* Cl2 I1 V1 [No. 63]: optPBE-vdW enthalpy of formation -1.26 eV per atom
* Ba1 In1 Pd1 [No. 12]: r2SCAN+SOC (remark: doubtful: it includes the strain energy of another functional's geometry) enthalpy of formation -0.69 eV per atom
* As1 K2 Li1 [No. 63], neutral potassium-site vacancy (V_{K}), 32-atom host supercell: DD-r2SCANH calculated widest band gap in the vicinity of the Fermi level 1.108 eV, maximum site-projected spin moment 0.210 μ_B
* H1 Hg1 I1 [No. 1], 2D form, 2 monolayers: PBEsol+D3(BJ) E_vac − E_VBM 5.93 eV
* (001)-oriented Co1 Ge1 surface [No. 62], 12.1 Å thick film: r2SCAN work function 4.62 eV
* In1 Ni4 Zr1 [No. 216]: HSE06 mean density of states in a window of roughly ±0.4 eV centred on E_F 0.587 states/eV per atom
* Si8C6SnGe [Pm]: PET-OMat-S (machine-learned potential) volume 12.9 Å^3/atom
* (10-11)-oriented Ag7 In6 surface [No. 166], 4.8 Å thick film: r2SCAN avg. NN distance r_NN 2.858 Å, separation of the film's two opposite outermost atomic planes 4.485 Å, minimum atomic pair distance r_min 2.841 Å